NaCNS (Pnma), phosphorus substituting for sulfur, 1 in 8 by mBEEF (remark: doubtful: it includes the strain energy of another functional's geometry) -> substitution energy 2.21 eV
VNbTa$_2$N$_4$ (P$\bar{6}$m2), oxygen substituting for nitrogen (next to 3 Ta and 3 V), 1 in 16 by r2SCAN+rVV10 -> substitution energy -1.09 eV
Mg5Hf3 (P4/mmm), In substituting for Mg (site 3 of 3), 1 in 20 by vdW-DF2 (remark: doubtful) -> substitution energy -0.03 eV
GaB4P4Sb (I-4), C substituting for P, 1 in 16 by r2SCAN meta-GGA -> substitution energy 2.39 eV